Simulation summary

crystal, space group, case, method, result
AuPTe, Cm, uniaxially strained by -2.4% along [010], PBEsol, strain-induced change in total energy 4.674 meV/atom; uniaxial stress σ (positive in tension) -2.878 GPa
ZnVO3, R-3, -, PBEsol, DOS within ~0.4 eV of EF 0.519 states/eV per atom; near-EF spin polarization 81.97 %; maximum local spin moment 0.970 μB
bismuth monotelluride, Fm-3m, -1.5% isotropic strain within the (001) plane, r2SCAN, theoretical VBM–CBM gap 0.0 eV
ordered InP0.2Sb0.8, Cmmm, under 1 GPa, PBEsol, DOS within ~0.2 eV of EF 0.472 states/eV per atom
Pt5Pd2Zn intermetallic, I4/mmm, -, SOGGA11, DOS within ~0.2 eV of EF 1.001 states/eV per atom
LaCoPbN (lanthanum cobalt lead nitride), P4/nmm, -, PBEsol, average volume per atom 18 Å³ per atom
X2-scandium oxyorthosilicate, C2/c, +1.5% isotropic strain within the (001) plane, DD-r²SCANH, theoretical minimum direct band gap 7.426 eV
Nb2VSe4Te2, P3m1, -, rev-vdW-DF2, ΔEf -0.7 eV/atom
NbMoRuPt intermetallic, F-43m, -, WC, DOS within ~0.2 eV of EF 1.103 states/eV per atom; mean Fermi velocity ⟨vF⟩ 3.246 10⁵ m/s
MgZnO2, C2/m, -, PET-MAD-S 1.6+D3(BJ) (machine-learned potential), average volume per atom 9 Å³ per atom
TiWCoCu intermetallic, Pm, -, r2SCAN, DOS within ~0.2 eV of EF 0.519 states/eV per atom; near-EF spin polarization 12.06 %; maximum local spin moment 1.208 μB
In6GaAs6Sb, R3m, +3.6% isotropic strain within the (0001) plane, r2SCAN, ε⊥ (normal to the (0001) plane) -1.944 %